Computed values

crystal; symmetry; method; bulk modulus [GPa]
Mg2CdZnSe4; Pmm2; GGA-PBEsol; 52
Cd3HgZn2Te6; No. 156; Stillinger-Weber (force field); 47
Zr2CuSn; No. 123; HSE12s; 109
InGaAl4N6; No. 8; GGA-PBEsol; 185
Cu2ZnSiS2Se2; No. 5; MACE-MPA-0 (machine-learned potential); 68
Ti2PdTe3Se3; No. 146; rVV10; 33
GdTeCl; No. 129; GGA-PBEsol; 66
YCuSe2; No. 12; r²SCAN; 56